{"formula": "ScHf2Pt9", "sg": "P4/mmm", "case": "neutral O interstitial, 24-atom cell, from the pure elements", "xc": "GGA-PBEsol", "formation energy [eV]": 1.2}
{"formula": "La2Ru3Co", "sg": "R-3m, #166", "case": "neutral Ru-on-La antisite, 24-site supercell, all Δμ = 0 relative to the elemental phases", "xc": "GGA-PBEsol", "formation energy [eV]": 2.7}
{"formula": "Y2Ir4GeSi3", "sg": "P-4m2, #115", "case": "neutral B in an interstitial position, 30-site supercell, all Δμ = 0 relative to the elemental phases", "xc": "r²SCAN", "formation energy [eV]": 1.4}
{"formula": "Mg5Ni", "sg": "P-62m, #189", "case": "neutral Mg vacancy defect (next to 9 Mg and 3 Ni), Ni-rich limit, 36-atom supercell", "xc": "r²SCAN", "formation energy [eV]": 1.2}